Simulation summary

fluorinated (-111) face of monoclinic-phase HfO2 carrying 18.3 fluorine atoms per square nanometer, C atom (bonded to N and 3 C; one of 2 alike) of intact adsorbed SiH2(NHtBu)2, coverage = 0.76/nm2 | r2SCAN+rVV10 (remark: the surface is metastable, as it has a lower form; a bond of the surface opens) | r(C-N) 1.49 angstrom | C–C bond length 1.53 angstrom | height h above the top non-H atom of the adsorbate-free slab 2.5 angstrom
OH-terminated α-cristobalite SiO2(101) bearing 4.9 single Si–OH groups per square nanometer, O atom (in CrHO3; bonded to Cr; one of 2 alike) of the adsorbed product of the step O-CrO2Cl* + H2O → O-CrO2(OH)* + HCl (earlier: CrO2Cl2 binds at O-H and loses Cl as HCl), coverage = 0.61/nm2 | PBEsol ΔSCF on r2SCAN+rVV10 geometries (remark: its lab check passed, but had no case like this; the product may have lower forms; less sure, as electrons probably drifted into a level that the hole pulls down) | O 1s core-level binding energy (CLBE, from the surface's pre-adsorption vacuum level, aligned to one measured peak) 537.23 eV | binding energy offset of the oxygen 1s photoemission peak from the substrate's own peak -0.71 eV